DFT results

We ran RPBE on a (101)-oriented LuCoGa surface (No. 62) (remark: on (101), next to Co and Lu) and found that its dissociative adsorption barrier of gas-phase N2 (RPBE) is 0.16 eV, its dissociation barrier of adsorbed N2 (RPBE) is 1.18 eV, its N2 dissociation TS energy (RPBE) is 0.16 eV and its E_ads(dissociated N2, adjacent fragments, RPBE) is -0.94 eV.

We ran RPBE on a (10-10)-oriented EuCo5 surface (No. 191) (remark: on the EuCo side of (10−10), next to Co and Eu) and found that its dissociative adsorption barrier of gas-phase N2 (RPBE) is 0.80 eV, its dissociation barrier of adsorbed N2 (RPBE) is 1.74 eV, its N2 dissociation TS energy (RPBE) is 0.80 eV and its E_ads(dissociated N2, adjacent fragments, RPBE) is -0.67 eV.

When a (211)-oriented Cr2CoB2 surface (No. 71) is calculated with RPBE (remark: on (211), nearest to B and Cr), the dissociative adsorption barrier of gas-phase N2 (RPBE) is 0.62 eV, the dissociation barrier of adsorbed N2 (RPBE) is 1.04 eV, the N2 dissociation TS energy (RPBE) is 0.62 eV and the E_ads(dissociated N2, adjacent fragments, RPBE) is -1.18 eV.

When a (001)-oriented TiTa6MoP8 surface (No. 35) is calculated with RPBE (remark: on the TiMo side of (001), next to Mo and Ti), the dissociative adsorption barrier of gas-phase N2 (RPBE) is 0.13 eV, the dissociation barrier of adsorbed N2 (RPBE) is 1.39 eV, the N2 dissociation TS energy (RPBE) is 0.13 eV and the E_ads(dissociated N2, adjacent fragments, RPBE) is -1.16 eV.

When a (101)-oriented NdNiAl surface (No. 62) is calculated with RPBE (remark: on (101), next to Al, Nd and Ni), the dissociative adsorption barrier of gas-phase N2 (RPBE) is 0.34 eV, the dissociation barrier of adsorbed N2 (RPBE) is 1.03 eV and the N2 dissociation TS energy (RPBE) is 0.34 eV.

When the (131) surface of CaYNi4Si4 (Cmmm) is calculated with RPBE (remark: on (131), next to Ca, Si and Y), the dissociative adsorption barrier of gas-phase N2 (RPBE) is 1.36 eV, the dissociation barrier of adsorbed N2 (RPBE) is 1.64 eV and the N2 dissociation TS energy (RPBE) is 1.36 eV.

When a (001)-oriented La2Ni2Al surface (No. 71) is calculated with RPBE (remark: on (001), nearest to Ni), the dissociative adsorption barrier of gas-phase N2 (RPBE) is 0.70 eV, the dissociation barrier of adsorbed N2 (RPBE) is 0.98 eV and the N2 dissociation TS energy (RPBE) is 0.70 eV.

We ran RPBE on a (0001)-oriented Mn5Si3 surface (No. 193) (remark: on (0001), next to Mn and Si) and found that its dissociative adsorption barrier of gas-phase N2 (RPBE) is 1.24 eV, its N2 dissociation TS energy (RPBE) is 1.24 eV and its E_ads(dissociated N2, adjacent fragments, RPBE) is -0.36 eV.

When a (01-12)-oriented Y2TeSe surface (No. 160) is calculated with RPBE (remark: on the Y side of (01−12), next to Y), the dissociative adsorption barrier of gas-phase N2 (RPBE) is 0.17 eV, the dissociation barrier of adsorbed N2 (RPBE) is 1.46 eV, the N2 dissociation TS energy (RPBE) is 0.17 eV and the E_ads(dissociated N2, adjacent fragments, RPBE) is -3.41 eV.

When a (11-1)-oriented La2Ir2Al surface (No. 15) is calculated with RPBE (remark: on (11−1), nearest to Ir and La), the dissociative adsorption barrier of gas-phase N2 (RPBE) is 0.43 eV, the dissociation barrier of adsorbed N2 (RPBE) is 1.13 eV and the N2 dissociation TS energy (RPBE) is 0.43 eV.

We ran RPBE on the (010) surface of CaLa3Co4Al8 (Cmcm) (remark: on (010), next to Al, Ca, Co and La) and found that its dissociative adsorption barrier of gas-phase N2 (RPBE) is 0.39 eV, its dissociation barrier of adsorbed N2 (RPBE) is 1.12 eV, its N2 dissociation TS energy (RPBE) is 0.39 eV and its E_ads(dissociated N2, adjacent fragments, RPBE) is -0.72 eV.

We ran RPBE on a (111)-oriented PrRu2B2 surface (No. 70) (remark: on (111), nearest to B and Ru) and found that its dissociative adsorption barrier of gas-phase N2 (RPBE) is 0.68 eV, its dissociation barrier of adsorbed N2 (RPBE) is 1.54 eV, its N2 dissociation TS energy (RPBE) is 0.68 eV and its E_ads(dissociated N2, adjacent fragments, RPBE) is -0.39 eV.

When a (010)-oriented Lu3Ru2Ge3 surface (No. 63) is calculated with RPBE (remark: on (010), nearest to Ge), the dissociative adsorption barrier of gas-phase N2 (RPBE) is 0.61 eV, the dissociation barrier of adsorbed N2 (RPBE) is 1.05 eV, the N2 dissociation TS energy (RPBE) is 0.61 eV and the E_ads(dissociated N2, adjacent fragments, RPBE) is -1.46 eV.

We ran RPBE on a (001)-oriented La2GeSi surface (No. 11) (remark: on (001), with the saddle 0.02 eV below the gas) and found that its dissociative adsorption barrier of gas-phase N2 (RPBE) is 0.00 eV.

We ran RPBE on a (11-20)-oriented Fe2Co2NiAl5 surface (No. 166) (remark: on (11−20), next to Al and Fe) and found that its dissociative adsorption barrier of gas-phase N2 (RPBE) is 0.85 eV, its dissociation barrier of adsorbed N2 (RPBE) is 1.66 eV and its N2 dissociation TS energy (RPBE) is 0.85 eV.

We ran RPBE on a (201)-oriented Sc2Ni2In surface (No. 127) (remark: on (201), next to Ni and Sc) and found that its dissociative adsorption barrier of gas-phase N2 (RPBE) is 0.74 eV, its dissociation barrier of adsorbed N2 (RPBE) is 0.89 eV, its N2 dissociation TS energy (RPBE) is 0.66 eV and its E_ads(dissociated N2, adjacent fragments, RPBE) is -0.80 eV.

When a (10-12)-oriented Hf2Co3Ga surface (No. 194) is calculated with RPBE (remark: on (10−12), next to Co and Hf), the dissociative adsorption barrier of gas-phase N2 (RPBE) is 0.26 eV, the dissociation barrier of adsorbed N2 (RPBE) is 1.04 eV and the N2 dissociation TS energy (RPBE) is 0.26 eV.

We ran RPBE on a (131)-oriented MnFeB surface (No. 69) (remark: on (131), next to Fe and Mn) and found that its dissociative adsorption barrier of gas-phase N2 (RPBE) is 0.52 eV, its dissociation barrier of adsorbed N2 (RPBE) is 1.21 eV and its E_ads(dissociated N2, adjacent fragments, RPBE) is -0.78 eV.

We ran RPBE on the (100) surface of Ca8Y2Ni16GeSi3 (P21/c) (remark: on the CaNi side of (100), nearest to Ca and Ni) and found that its dissociative adsorption barrier of gas-phase N2 (RPBE) is 0.09 eV.

We ran RPBE on the (011) surface of La2OsPtAl2 (Pmc21) (remark: on the LaOs side of (011), next to La and Os) and found that its dissociative adsorption barrier of gas-phase N2 (RPBE) is 0.41 eV, its dissociation barrier of adsorbed N2 (RPBE) is 1.14 eV, its N2 dissociation TS energy (RPBE) is 0.41 eV and its E_ads(dissociated N2, adjacent fragments, RPBE) is -0.80 eV.

We ran RPBE on a (010)-oriented Mn2Os3Si surface (No. 71) (remark: on (010), next to Mn, Os and Si) and found that its dissociative adsorption barrier of gas-phase N2 (RPBE) is 1.21 eV, its dissociation barrier of adsorbed N2 (RPBE) is 1.62 eV, its N2 dissociation TS energy (RPBE) is 1.21 eV and its E_ads(dissociated N2, adjacent fragments, RPBE) is -0.89 eV.

We ran RPBE on a (111)-oriented CeOs2B2 surface (No. 70) (remark: on (111), nearest to B and Ce) and found that its dissociative adsorption barrier of gas-phase N2 (RPBE) is 0.55 eV.

When a (010)-oriented Ca2NiCu2 surface (No. 63) is calculated with RPBE (remark: on (010), next to Ca and Ni), the dissociative adsorption barrier of gas-phase N2 (RPBE) is 0.97 eV, the dissociation barrier of adsorbed N2 (RPBE) is 1.27 eV, the N2 dissociation TS energy (RPBE) is 0.97 eV and the E_ads(dissociated N2, adjacent fragments, RPBE) is 0.09 eV.

When a (10-10)-oriented YRh2 surface (No. 194) is calculated with RPBE (remark: on (10−10), next to Rh and Y), the dissociative adsorption barrier of gas-phase N2 (RPBE) is 0.51 eV, the dissociation barrier of adsorbed N2 (RPBE) is 1.42 eV, the N2 dissociation TS energy (RPBE) is 0.51 eV and the E_ads(dissociated N2, adjacent fragments, RPBE) is 0.13 eV.